acid-hydrolytic rupture of the Si–N linkage of Si(NH2)3-NH2 (a molecular model of silicon nitride) by H3O⁺ in aqueous media, 3 further explicit waters, etchant at 1 mol/L, associative path by LC-ωPBE-D3(BJ)/SMD//B3LYP-D4 (remark: this method missed its lab check) => G_rel of the product complex (25 °C, reference: infinitely separated reactants) -136.9 kJ mol⁻¹